adsorbate-free Ta(110) surface, ordered monolayer of the carboxylic acid C13H26O2 (R-COOH → RCOO* + ½ H2, R = dodecyl), 3.72 molecules/nm², 2 per cell
functional: r²SCAN+rVV10 on rev-vdW-DF2 geometries
remark: this kind of calculation missed its lab check; such changes were mostly too negative; a carboxylate has bent over, and binds through its carbon too
change in work function on coating: -1.54 eV

gas-phase dissociative ionization e⁻ + ZrCl3(NEt2) → ZrCl2(NEt2) + Cl⁺ + 2 e⁻
functional: B2GP-PLYP-D3(BJ)//ωB97X-D3(BJ)
remark: not checked against measurements
thermochemical threshold energy at 0 K: 17.99 eV